monoclinic magnesium mercury sulfide (MgHgS2) in No. 12, using the MgHgSe2 cell parameters by PBEsol → mean distance to the nearest neighbour 2.432 Å, mean distance from the S site to its 4 nearest neighbours 2.647 Å
monoclinic Mo4Se7S in No. 8, using the Zr4Se7S cell parameters by r²SCAN+rVV10 → mean distance to the nearest neighbour 2.531 Å, mean distance from the Mo site to its 6 nearest neighbours 2.632 Å